| crystal | system | method | remark | result |
|---|---|---|---|---|
| low-density amorphous InGaZnO4 (5.24 g/cm³) | Ga atom (bonded to 4 O; 3.41 Å from the defect) at an O vacancy holding one H (charge -1; as H on metal; the missing O was bonded to 1 In and 2 Zn; nearest metals Zn at 1.9 Å, In at 2.4 Å, Zn at 2.8 Å, Ga at 3.2 Å and Ga at 3.4 Å) | HSE06 on r2SCAN geometries | such values missed their lab check; a learned potential made the glass; metals trap two of the electrons, and in HSE06 such forms are almost never as stable as charge +1; the sign means little, as η is near 1 | quadrupole coupling C_Q of ⁷¹Ga 12.9 MHz |
| wz-Zn0.67Mg0.33O with Ge and compensating vacancies on 2.08% and 2.08% of the cation lattice sites, respectively | no applied stress, one SQS realization with cell contents Zn30Mg16GeO48 | r2SCAN+rVV10 | - | mean Born effective charge of Zn (perpendicular to c) 2.01 e; mean Born effective charge of Zn (along c) 2.05 e; mean Born effective charge of Mg (perpendicular to c) 1.89 e; mean Born effective charge of Mg (along c) 1.97 e; mean Born effective charge of Ge (perpendicular to c) 3.21 e; mean Born effective charge of Ge (along c) 3.28 e |
| unsupported c-HfO2(111) film (P-43m, 8 cation layers) | clean surface, symmetry-constrained | r2SCAN+rVV10 | not checked against measurements; keeps its phase only while its symmetry is held | mean cation Bader charge in cation layer 1 (counted from the face with the higher vacuum level) 2.67 e; mean cation Bader charge in cation layer 2 (counted from the face with the higher vacuum level) 2.69 e; mean cation Bader charge in cation layer 3 (counted from the face with the higher vacuum level) 2.69 e; mean cation Bader charge in cation layer 4 (counted from the face with the higher vacuum level) 2.69 e; mean cation Bader charge in cation layer 5 (counted from the face with the higher vacuum level) 2.69 e; mean cation Bader charge in cation layer 6 (counted from the face with the higher vacuum level) 2.69 e |
| the reactant complex of the gas-phase insertion ZnCl2 + SiF2 → Zn(SiClF2)Cl | singlet | PW6B95-D3(BJ)//ωB97X-D3(BJ) | not checked against measurements | enthalpy at 298 K relative to the separated reactants -39.8 kJ/mol |
| interstitial F in amorphous In-Zn oxide (In:Zn = 2:1) | at a site where it rests at charge -1 as a fluoride ion, with F bonded to Zn at 2.04 Å, In at 2.25 Å, Zn at 2.26 Å, Fermi level at the conduction band minimum, against ½F2 | r2SCAN | a learned potential made the glass; not checked against measurements; one site in one model | formation energy (charge -1) -2.88 eV |
| a-SiO2 (4.1 Si-CH3/nm²) | etch step (*O)3Si(CH3) + H2O(g) → (*O)3Si(OH) + CH4(g) (H2O replacing CH3), Si site, reactant r(Si-O) = 1.61, 1.64, 1.66 Å and r(Si-C) = 1.84 Å, rupture of the 1.84 Å bond, A_cell = 1.45 nm² | HSE06-D3(BJ)//r2SCAN+rVV10 with a CCSD(T) cluster correction | not checked against measurements; may include the release of crowding strain; one patch of a glass that a learned potential made; one site of one small amorphous model | reaction energy (from the separated reactants to the separated products) -1.22 eV; reaction energy (from the separated reactants to the adsorbed products, before desorption) -1.35 eV; desorption energy of the gaseous product 0.13 eV |
| Si-doped Σ11 (113)[1-10] symmetric tilt grain boundary in fcc Ir | one segregated atom for every 0.86 nm² of boundary | RPBE | only its sign in r2SCAN was checked against measurements | Rice-Wang change in the work of separation per solute atom (negative if embrittling) (solute at its most stable site on either fracture surface) -1.19 eV |
| undercoordinated C atom substituting for Si in the topmost layer and bonded only to three C near the boundary between SiO2 and the polar faces of 4H-SiC (model 4) | 0.9 Å into the 4H-SiC from interface 1, the Si face, (0001), of 4H-SiC against SiO2, total charge 0, reaction: C• + HCl → C-Cl + H | HISS + transition-state theory with a kT/h prefactor | one path at one site in one model; not checked against measurements | log10 of the zero-point-corrected forward rate per second (at 125 °C) -4.0; log10 of the zero-point-corrected forward rate per second (at 400 °C) 3.1; log10 of the zero-point-corrected reverse rate per second (at 125 °C) 8.8; log10 of the zero-point-corrected reverse rate per second (at 400 °C) 10.7 |